DFT results

Ir(acac)(CO)2* → Ir(acac)(CO)* + CO* on Ir(211) with 2.2 Si per nm² preadsorbed, 1.82 nm² cell, acac: acetylacetonate
functional: optB88-vdW//rev-vdW-DF2
remark: the same calculation in rev-vdW-DF2 missed its lab check on clean surfaces' barriers
activation barrier from the adsorbed reactant: 0.09 eV
energy of the transition state relative to the gas-phase reactant: -3.22 eV

RuCl2(CO)3* → RuCl(CO)3* + Cl* on Al-terminated RuAl(100) with 14.9 Al/nm² preadsorbed, surface cell area 1.07 nm²
functional: optB88-vdW//rev-vdW-DF2
remark: the same calculation in rev-vdW-DF2 missed its lab check on clean surfaces' barriers; it may split as it lands; the layer is metastable; a lower path, on which other bonds change too, may exist
activation barrier from the adsorbed reactant: 0.70 eV

reaction Rh(Me-amd)(CO)2* → Rh(Me-amd)(CO)* + CO* on Rh(111) precovered with 11.4 Al per nm², 1.57 nm² cell, Me-amd: N,N'-dimethylacetamidinate
functional: RPBE//rev-vdW-DF2
remark: the surface itself rearranges; the layer rearranges into a higher form than its reference, and a lower one may exist; an adsorbed state may be short-lived; it may split as it lands; the layer has a lower arrangement that the search missed; the barrier may be far too high, as the path may not begin at the reactant's lowest pose; the search may have missed a lower arrangement of the layer; only an estimate, as no saddle converged
activation barrier from the adsorbed reactant: 0.74 eV

the reaction HCOOH* → COOH* + H* on Ru(10-15) precovered with 0.6 cymene per nm², 1.69 nm² cell, cymene: p-cymene
functional: rev-vdW-DF2
remark: this method missed its lab check on clean surfaces' barriers; an adsorbed state may be short-lived; the search may have missed a lower arrangement of the layer
activation barrier from the adsorbed reactant: 0.39 eV

reaction Co(acac)2* → Co(CH3C(O)CHC(CH2)O)(acac)* + H* on Si-terminated CoSi2(111) precovered with 16.1 Si per nm², 1.49 nm² cell, acac: acetylacetonate
functional: rev-vdW-DF2
remark: this method missed its lab check on clean surfaces' barriers
activation barrier from the adsorbed reactant: 1.00 eV
energy of the transition state relative to the gas-phase reactant: -0.97 eV
energy of the transition state less that on the clean surface, both relative to the gas: 0.53 eV

surface reaction HCOOH(ad) → COOH(ad) + H(ad) on ethylbenzene-modified Mo(321) (1.2 molecules nm⁻²), 1.67 nm² cell, PhEt: ethylbenzene
functional: optB88-vdW//rev-vdW-DF2
remark: the same calculation in rev-vdW-DF2 missed its lab check on clean surfaces' barriers
activation barrier from the adsorbed reactant: 0.41 eV
reverse activation barrier from the separately adsorbed products: 1.01 eV

reaction Ti(cyclo[CCHCHCHCH])Cl3* → TiCl3* + cyclo[CCHCHCHCH]* on Si/Ti-terminated C54-TiSi2(131) (axes a < b < c)
functional: optB88-vdW//rev-vdW-DF2
remark: the same calculation in rev-vdW-DF2 missed its lab check; an adsorbate's ring lies on the surface, and has nearly left its metal; close to its periodic image, so may depend on the cell's size; the saddle has no imaginary mode on a rigid slab; the barrier may be too low, as DFT didn't follow the whole path; the saddle is mainly another motion than the bond's breaking
activation barrier from the adsorbed reactant: 1.11 eV

the reaction CH3CHCH3* → CH3CCH3* + H* on Mo/Si-terminated tetragonal MoSi2(110)
functional: rev-vdW-DF2
remark: this method missed its lab check
activation barrier from the adsorbed reactant: 0.68 eV

the reaction CH3NH* → CH2NH* + H* on Pt(111)
functional: RPBE//rev-vdW-DF2
activation barrier from the adsorbed reactant: 0.62 eV

CCHCC* → CHCC* + C* on θ-CuAl2(101) (Al/Cu termination)
functional: r2SCAN+rVV10//rev-vdW-DF2
remark: the same calculation in rev-vdW-DF2 missed its lab check; the surface itself rearranges
activation barrier from the adsorbed reactant: 0.96 eV

reaction Al(N(CH3)2)2(CH3O)* → Al(N(CH3)2)(CH3O)* + N(CH3)2* on Al-terminated D023-ZrAl3(110)
functional: rev-vdW-DF2
remark: this method missed its lab check
activation barrier from the adsorbed reactant: 0.82 eV
energy of the transition state relative to the gas-phase reactant: -2.62 eV

*CH3CH → *CH2CH + *H on the Si/Ti-terminated Ti5Si3(0001) facet
functional: optB88-vdW//rev-vdW-DF2
remark: the same calculation in rev-vdW-DF2 missed its lab check; the program warned about an electronic state
activation barrier from the adsorbed reactant: 0.82 eV

splitting of surface-bound SiHCl3 into surface-bound SiHCl2 and Cl on the Co/Si-terminated (100) face of CoSi already carrying 3.4 CH2CHCH2 adsorbates per square nanometer, surface cell area 1.17 nm²
functional: optB88-vdW//rev-vdW-DF2
remark: the same calculation in rev-vdW-DF2 missed its lab check on clean surfaces' barriers; the layer rearranges into a higher form than its reference, and a lower one may exist; the barrier may be too high, as the path starts above the reactants' lowest state; the barrier may be too low, as DFT didn't follow the whole path
activation barrier from the adsorbed reactant: 0.78 eV
reverse activation barrier from the separately adsorbed products: 1.12 eV